Pb2ZnBeAs4 (Ama2, #40) by DFT (r2SCAN) => mass density 6.555 g/cm³, mean nearest-neighbour distance 2.406 angstrom, a-axis lattice constant 8.227 angstrom, lattice constant b 8.245 angstrom, c-axis lattice parameter 11.78 angstrom
Pb5Se2I6 (C2/m, #12) by r2SCAN+rVV10 => mass density 6.738 g/cm³, mean nearest-neighbour distance 3.064 angstrom, a-axis lattice constant 14.46 angstrom, lattice constant b 4.471 angstrom, c-axis lattice parameter 15.07 angstrom, lattice angle β of the conventional cell 98.51 deg
nickel oxide (P3m1, #156) by DFT (r2SCAN) => mass density 5.626 g/cm³, mean nearest-neighbour distance 1.917 angstrom, a-axis lattice constant 3.097 angstrom, c-axis lattice parameter 13.27 angstrom, average Ni-site bond length (4 nearest neighbors) 1.930 angstrom; vs measured: NiO (Fm-3m): density 6.8 g/cm³ (theoretical density)
BaRh2S6 (P-31m) by DFT (r2SCAN) => mass density 4.708 g/cm³, mean nearest-neighbour distance 2.372 angstrom, a-axis lattice constant 6.845 angstrom, c-axis lattice parameter 4.654 angstrom, average Ba-site bond length (6 nearest neighbors) 3.084 angstrom
γ′-Co3Ti, -1.5% biaxial strain in the (110) plane by DFT-PBEsol => mass density 8.556 g/cm³, mean nearest-neighbour distance 2.477 angstrom, shortest center-to-vertex distance in the Ti coordination polyhedron 2.477 angstrom, first-shell Ti bond distance (max.) 2.514 angstrom, strain component in the direction normal to (110) -0.028 %
Sc2MgTe4 (Ama2, #40) by DFT (r2SCAN) => mass density 3.970 g/cm³, mean nearest-neighbour distance 2.774 angstrom, a-axis lattice constant 9.090 angstrom, lattice constant b 9.025 angstrom, c-axis lattice parameter 12.74 angstrom, average Sc-site bond length (4 nearest neighbors) 2.801 angstrom
BiNaSTe (R3m, #160) by DFT-PBEsol => mass density 5.900 g/cm³, mean nearest-neighbour distance 2.928 angstrom, a-axis lattice constant 4.215 angstrom, c-axis lattice parameter 21.49 angstrom, average Na-site bond length (6 nearest neighbors) 3.084 angstrom
Ni7Rh (Fm-3m, #225), -1.6% biaxial strain in the (001) plane by DFT-PBEsol => mass density 9.935 g/cm³, mean nearest-neighbour distance 2.448 angstrom, shortest center-to-vertex distance in the Rh coordination polyhedron 2.448 angstrom, first-shell Rh bond distance (max.) 2.491 angstrom, strain component in the direction normal to (001) 1.856 %